(CH3)2NH adsorbed on the clean Cu(100) surface, non-dissociative adsorption, θ = 0.99 nm⁻² / rev-vdW-DF2 / shortest bond from adsorbate N to surface Cu 2.12 Å